compound & space group & case & theory & remark & interaction energy of the pair (negative for attraction) [eV] \\
\hline
Nb$_{6}$PtB$_{7}$ & No. 1 & close pair & DFT-HSE06 & doubtful: it includes the strain energy of another functional's geometry & -0.379 \\
V$_{4}$SO$_{7}$ & No. 44 & middle pair & HSE03 & doubtful: it includes the strain energy of another functional's geometry & -2.257 \\
Se$_{18}$S$_{8}$I & No. 5 & middle pair & r2SCAN+rVV10 & doubtful: it includes the strain energy of another functional's geometry & -0.308 \\
LiW$_{15}$ & No. 166 & close pair & DFT-PBEsol & doubtful & 0.213 \\
BGe$_{5}$N$_{8}$ & No. 9 & middle pair & r2SCAN+D3(BJ)-ATM & doubtful: the cell, or its vacuum, may be too small for this result & -0.784 \\
Ca$_{3}$Ta$_{3}$WN$_{7}$Cl & No. 8 & middle pair & DFT-HSE06 & doubtful: it includes the strain energy of another functional's geometry & -3.901 \\
Ti$_{2}$Nb$_{6}$GaB$_{7}$ & No. 8 & close pair & SevenNet-l3i5 (machine-learned potential) & - & 0.141 \\
Ru5PdGa5Pb & P1 & far pair & r2SCAN+SOC & doubtful: it includes the strain energy of another functional's geometry & -0.057 \\
Be2Cu4Sn2PS7 & Imm2 & close pair & PBEsol+D3(BJ) & doubtful: it includes the strain energy of another functional's geometry & 0.140 \\
Sn3Ge6Si14P & P1 & close pair & DFT-HSE06 & doubtful: it includes the strain energy of another functional's geometry & 0.570 \\
Li$_{12}$Cu$_{3}$Se$_{2}$Br$_{13}$ & No. 1 & close pair & DFT (LDA) & doubtful: it includes the strain energy of another functional's geometry & 0.623 \\
Y$_{2}$Nb$_{16}$C$_{9}$ & No. 160 & far pair & DFT-HSE06 & doubtful: it includes the strain energy of another functional's geometry & -0.200 \\
Nb$_{2}$Si$_{25}$C$_{27}$ & No. 160 & far pair & DFT-r2SCAN & - & -0.150 \\
InAlGa6Sb8 & Pm & middle pair & PET-OMat-S (machine-learned potential) & - & 0.002 \\
Ni$_{11}$AsSi$_{4}$ & No. 40 & far pair & SevenNet-l3i5 (machine-learned potential) & - & 0.020 \\
Ge$_{9}$S$_{9}$AsSe$_{8}$ & - & 2D sheet, close pair & DFT-HSE06 & doubtful: it includes the strain energy of another functional's geometry & -2.428 \\
Mg5PbGe6O18 & P1 & middle pair & OFR2 & doubtful: it includes the strain energy of another functional's geometry & -1.110 \\
Sn2Si6C2Ge5P & Cm & middle pair & PET-OMat-S (machine-learned potential) & - & 0.040 \\
Mg2Zn5CdSe8 & P1 & close pair & PET-OMAD-S (machine-learned potential) & - & -0.052 \\
La$_{6}$Rh$_{10}$Pt$_{2}$Ga$_{3}$As$_{9}$ & No. 3 & far pair & optB88-vdW & doubtful: it includes the strain energy of another functional's geometry & -0.402 \\
Pd$_{8}$ON$_{15}$ & No. 1 & middle pair & r2SCAN+rVV10 & - & -0.046 \\
Mn8Al7As & Fd-3m & far pair & DFT-PBEsol & doubtful & 0.047 \\
Pd$_{4}$Al$_{7}$Co & No. 227 & far pair & DFT-HSE06 & doubtful: it includes the strain energy of another functional's geometry & -0.200 \\
Hf$_{3}$Nb$_{6}$Al$_{5}$Hg & No. 65 & close pair & r2SCAN+SOC & doubtful: it includes the strain energy of another functional's geometry & -0.003 \\